First-principles data

Task: estimate the r²SCAN result for HfNiRuGa in F-43m.
Answer: ε_1 at 633 nm 7.5 and imaginary permittivity ε″ at 633 nm 17

Q: What does r²SCAN give for Hf3MoZn2 in Cmmm?
A: The ε_1 at 633 nm is 8.0 and the imaginary permittivity ε″ at 633 nm is 19.

Q: What does r²SCAN give for orthorhombic SrIrCu3 in Cmcm?
A: The ε_1 at 633 nm is -2.0 and the imaginary permittivity ε″ at 633 nm is 17.

Task: estimate the r²SCAN result for orthorhombic Ca2Pt2Cu in Immm.
Answer: ε_1 at 633 nm -0.74 and imaginary permittivity ε″ at 633 nm 11

Q: What does r²SCAN give for orthorhombic Sc2ZrRh in Imm2?
A: The ε_1 at 633 nm is -1.8 and the imaginary permittivity ε″ at 633 nm is 18.

Task: estimate the r²SCAN result for C14 Laves phase CaCd2.
Answer: ε_1 at 633 nm -12 and imaginary permittivity ε″ at 633 nm 15

Task: estimate the r²SCAN result for orthorhombic Ag3Au3Ga2 in Cmcm.
Answer: ε_1 at 633 nm -19 and imaginary permittivity ε″ at 633 nm 11

Q: What does r²SCAN give for orthorhombic Ca2Zn3Al5 in Ibam?
A: The ε_1 at 633 nm is 2.4 and the imaginary permittivity ε″ at 633 nm is 25.

Task: estimate the r²SCAN result for hexagonal SrIn5 in P6/mmm.
Answer: ε_1 at 633 nm -30 and imaginary permittivity ε″ at 633 nm 22

Q: What does r²SCAN give for Hf2ZnSb3 in P-4m2?
A: The ε_1 at 633 nm is 3.9 and the imaginary permittivity ε″ at 633 nm is 17.

Q: What does r²SCAN give for orthorhombic Mg2Pd8As in Immm?
A: The ε_1 at 633 nm is -6.9 and the imaginary permittivity ε″ at 633 nm is 19.

Task: estimate the r²SCAN result for tetragonal PtCuZn2 in P4/mmm.
Answer: ε_1 at 633 nm -11 and imaginary permittivity ε″ at 633 nm 6.3

Q: What does r²SCAN give for tetragonal Sr2Pt3ZnGe4 in P-4m2?
A: The ε_1 at 633 nm is -6.3 and the imaginary permittivity ε″ at 633 nm is 14.

Q: What does r²SCAN give for Mg2PdAu in Fm-3m?
A: The ε_1 at 633 nm is -11 and the imaginary permittivity ε″ at 633 nm is 6.2.

Task: estimate the r²SCAN result for tetragonal lanthanum diarsenide in I4_1/amd.
Answer: ε_1 at 633 nm 0.43 and imaginary permittivity ε″ at 633 nm 11

Q: What does r²SCAN give for Ba2Mg4SnGe3 in P-4m2?
A: The ε_1 at 633 nm is 12 and the imaginary permittivity ε″ at 633 nm is 12.

Task: estimate the r²SCAN result for MoCrCoIr in Pmmm.
Answer: ε_1 at 633 nm 2.6 and imaginary permittivity ε″ at 633 nm 43

Task: estimate the r²SCAN result for tetragonal Sc2BC2 in I4/mmm.
Answer: ε_1 at 633 nm 4.1 and imaginary permittivity ε″ at 633 nm 9.2

Q: What does r²SCAN give for monoclinic Ba2Mg6In in C2/m?
A: The ε_1 at 633 nm is -10 and the imaginary permittivity ε″ at 633 nm is 16.

Q: What does r²SCAN give for Hf5Zn4Al in P4/mmm?
A: The ε_1 at 633 nm is 4.1 and the imaginary permittivity ε″ at 633 nm is 26.

Task: estimate the r²SCAN result for MgAgGa in I4mm.
Answer: ε_1 at 633 nm -8.4 and imaginary permittivity ε″ at 633 nm 23

Task: estimate the r²SCAN result for palladium.
Answer: ε_1 at 633 nm -17 and imaginary permittivity ε″ at 633 nm 19

Task: estimate the r²SCAN result for tetragonal Ti5InGa4 in P4/mmm.
Answer: ε_1 at 633 nm 2.6 and imaginary permittivity ε″ at 633 nm 18

Task: estimate the r²SCAN result for monoclinic Sc6NS2 in P2_1/c.
Answer: ε_1 at 633 nm -0.76 and imaginary permittivity ε″ at 633 nm 12

Task: estimate the r²SCAN result for trigonal Ba3Bi2ScO9 in P-3m1.
Answer: ε_1 at 633 nm 4.6 and imaginary permittivity ε″ at 633 nm 1.4

Task: estimate the r²SCAN result for hexagonal Ni2Cu3In in P6/mmm.
Answer: ε_1 at 633 nm -3.6 and imaginary permittivity ε″ at 633 nm 14

Q: What does r²SCAN give for trigonal La2RhPd3Sn2 in P3m1?
A: The ε_1 at 633 nm is -1.0 and the imaginary permittivity ε″ at 633 nm is 11.

Q: What does r²SCAN give for monoclinic Y8P4Se3 in C2/m?
A: The ε_1 at 633 nm is 0.95 and the imaginary permittivity ε″ at 633 nm is 3.9.

Task: estimate the r²SCAN result for rhombohedral Y2MnRu3 in R-3m.
Answer: ε_1 at 633 nm -7.6 and imaginary permittivity ε″ at 633 nm 27

Task: estimate the r²SCAN result for tetragonal Nb4Ir5Zn in P4/mmm.
Answer: ε_1 at 633 nm 13 and imaginary permittivity ε″ at 633 nm 24

Q: What does r²SCAN give for monoclinic Zr3Ni2Ge4 in C2/m?
A: The ε_1 at 633 nm is 3.6 and the imaginary permittivity ε″ at 633 nm is 21.

Q: What does r²SCAN give for tetragonal MgPt6Bi in P4/mmm?
A: The ε_1 at 633 nm is 5.9 and the imaginary permittivity ε″ at 633 nm is 34.